Computed values

| compound | system | theory | remark | result |
|---|---|---|---|---|
| free-standing (001) slab of polar orthorhombic (Pca21) Hf$_{0.5}$Zr$_{0.5}$O$_{2}$ with 6 cation layers | polar axis along c, alternating Hf/Zr layers, uptake of 2 HCl per 26 Å² on each face, face polarity labels taken from the as-cut slab | r²SCAN on r²SCAN+rVV10 geometries | not checked against measurements; the film left that phase as it relaxed, and what it became depends on the search; sensitive to the arrangement of H | vacuum level difference between the polar faces (positive minus negative) 0.00 eV |
| gaseous Cr(C6H6)2 | - | PBE0-D3(BJ) | - | molecular dipole moment 0.00 D; HOMO level -4.62 eV; calculated ΔE$_{HOMO}$-LUMO 4.39 eV; zero-point vibrational energy (ZPVE) 540.4 kJ mol⁻¹; standard-state entropy at 298 K 377 J/(mol K); strongest IR band position (harmonic) 478 1/cm |
| gas-phase electron-impact dissociative ionization Zr(O)H + e⁻ → O⁺ + ZrH + 2e⁻ | - | ωB97M-V//ωB97X-D3(BJ) | not checked against measurements; a ground state's spin is unsure | thermochemical threshold at 0 K 21.65 eV |
| the reaction CH2NH* → CHNH* + H* on Pt(111) | - | rev-vdW-DF2 | not checked against measurements | ΔE of reaction with adsorbates at infinite separation -0.19 eV |
| H-precovered GaN(0001) | reaction H* + H* → H2(g) (recombinative desorption) at two neighbouring top atoms (Sc-H and Ga-H), H-covered to 0.75 monolayer, 1.05 nm² periodic surface cell | rev-vdW-DF2//r²SCAN+rVV10 | r2SCAN+rVV10 missed its lab check on barriers | ΔE‡ 0.87 eV; reverse barrier from the adsorbed products 0.33 eV; overall barrier height, largest energy difference between any state and a later, higher one, counting desorption 0.87 eV |
| (0001) face of bare ruthenium | ordered monolayer of the carboxylic acid C7H6O2 (R-COOH → RCOO* + ½ H2, R = phenyl), packing density 3.17 molecules/nm², 1 per supercell | r²SCAN+rVV10 on rev-vdW-DF2 geometries | this kind of calculation missed its lab check; such changes were mostly too negative | Φ$_{coated}$ − Φ$_{uncoated}$ -1.64 eV |
| gas-phase dissociative electron attachment e⁻ + GeCl2(OEt) → GeCl(OEt)⁻ + Cl | - | ωB97M-V//ωB97X-D3(BJ) | not checked against measurements | thermochemical threshold at 0 K 1.02 eV |
| amorphous 3:1:2 indium-gallium-zinc oxide | In atom (neighbours O at 2.14, 2.15, 2.20, 2.25 and 2.26 Å; H at 1.78 Å; nearest metal Zn at 3.00 Å; 1.78 Å from the defect) at interstitial H (charge -1; as H on metal; nearest metals In at 1.8 Å, Ga at 2.2 Å, Zn at 2.3 Å, In at 3.1 Å and In at 3.3 Å) | LAK on r²SCAN geometries | such values missed their lab check, which had only other elements; a learned potential made the glass; usually not the lowest form at this charge | C_Q (e²qQ/h) of ¹¹⁵In -235 MHz; η (EFG) 0.62 |